At the harmonic transition-state theory on optB88-vdW//rev-vdW-DF2 level, CHCCH* → CHC* + CH* on Si-terminated CoSi₂(111) (remark: the same calculation in rev-vdW-DF2 missed its lab check on barriers) shows a log10 of the forward rate constant in s⁻¹ (200 °C) of -0.7, a log10 of the forward rate constant in s⁻¹ (300 °C) of 1.6, a log10 of the forward rate constant in s⁻¹ (400 °C) of 3.3 and a log10 of the backward rate constant in s⁻¹ (300 °C, per site at unit coverages) of 10.0.
According to harmonic transition-state theory on r2SCAN+rVV10//rev-vdW-DF2, SiH₃Br* → SiH₂Br* + H* on the Si-terminated tetragonal MoSi₂(112) surface (remark: the same calculation in rev-vdW-DF2 missed its lab check on barriers) has a log10 of the forward rate constant in s⁻¹ (200 °C) of 8.0, a log10 of the forward rate constant in s⁻¹ (300 °C) of 8.6, a log10 of the forward rate constant in s⁻¹ (400 °C) of 9.0, a log10 of the backward rate constant in s⁻¹ (300 °C, per site at unit coverages) of -1.7 and a log10 of the reaction probability per collision from the gas (300 °C) of -3.5.